Simulation summary

Task: estimate the optB88-vdW//rev-vdW-DF2 result for NH3(ads) on CoSi(100) with Co/Si termination (remark: the same calculation in rev-vdW-DF2 missed its lab check).
Answer: adsorption energy (negative values indicate binding) -1.21 eV